With TASK, we obtain for an O vacancy with added H and OH near the interface of GeO2 on Ge(001) (0.4 Å into the amorphous GeO2 from interface 1) (remark: one site in one model; shallow levels aren't counted; a lower structure may be missing) a thermodynamically stable charge state across the entire band gap of Ge of 0.00 e.